DFT results

Task: estimate the Meep, on r²SCAN result for Tc2N (P6_3/mmc).
Answer: wire-grid extinction ratio at 365 nm 43.1 dB and wire-grid transmittance at 365 nm 64 %

Q: What does PBEsol, with HSE06's band energies give for BeZnSi2As4 (I-4)?
A: The weighted electron mobility, the mobility times the density-of-states mass to the power 3/2 is 430 cm²/(V s) and the electron mobility along c, where the crystal is tetragonal, trigonal or hexagonal is 420 cm²/(V s).